Computed values

r2SCAN ΔSCF run on a-InGaZnO4, Zn atom (neighbours O at 1.94, 1.96, 1.97 and 2.13 Å; nearest metal Zn at 2.87 Å; 2.11 Å from the defect) at an O vacancy (charge +2; the missing O was bonded to 1 In and 3 Zn; nearest metals Zn at 2.0 Å, Zn at 2.1 Å, In at 2.3 Å, Zn at 2.6 Å and In at 3.2 Å) (remark: not checked against measurements; a learned potential made the glass; without the cell's charged background, about 0.2 eV higher per unit of positive charge) finished: Zn 2p core-level shift (CLS) from the mean Zn binding energy in the pristine film = 0.23 eV